DFT results

At the r2SCAN+rVV10 level, W₂B (101) [I4/mcm] on top of AlSb (110) [F4̄3m] shows a closest atomic contact across the interface of 2.11 angstrom and an interface dipole of -0.00155 eV.

At the r2SCAN+rVV10 level, monolayer GeSe in contact with Ti (101̄0) (remark: the sheet didn't stay whole) shows a work of separation without relaxation of 4.67 J/m², an interfacial separation d_int of 1.46 angstrom, a WF of the contact of 3.93 eV and a vacuum-level shift ΔE_vac upon sheet adsorption of 0.678 eV.

According to r2SCAN+rVV10, Bi₂Te₂S (0001) [R3̄m] on top of WSe₂ (0001) [P6₃/mmc] has a W_sep of 0.263 J/m², a closest atomic contact across the interface of 3.60 angstrom and an interface dipole of 0.0334 eV.

According to r2SCAN+rVV10, Se (101̄0) [P3₁21] on top of BaI₂ (101) [Pnma] has a W_sep of 0.250 J/m², a closest atomic contact across the interface of 3.38 angstrom and an interface dipole of -0.282 eV.

At the r²SCAN level, Mg₂B (P3̄m1) shows an E_form of -0.1 eV/atom.

According to r²SCAN, Ru₃Os on top of Al₂O₃ (remark: a learned potential made the glass) has a vacuum work function of the electrode cleaved from the insulator of 4.53 eV and an ideal work of separation with unrelaxed surfaces of 1.53 J/m².

According to r2SCAN+rVV10 with HSE06 band edges, R-3c GaF3(01-12) on R-3c IrF3(01-12) has a valence band step from the substrate to the film of -4.30 eV and a conduction band step from the substrate to the film of 0.235 eV.

At the r2SCAN+rVV10 with HSE06 band edges level, Fm-3m CeO2(110) on I-42d CuGaSe2(110) shows a valence band step from the substrate to the film of -2.24 eV and a conduction band step from the substrate to the film of -0.122 eV.

According to HSE06 + spin-orbit coupling, the interface of In₀.₉₃₇₅Al₀.₀₆₂₅As₀.₉₃₇₅Sb₀.₀₆₂₅ with Al₀.₃₁₂₅In₀.₆₈₇₅As, strained to GaSb (001) has a conduction band step from the first layer to the second layer of 0.309 eV, a valence band step from the second layer to the first layer of 0.0965 eV, a theoretical energy gap of the first layer of 0.298 eV and a theoretical energy gap of the second layer of 0.704 eV.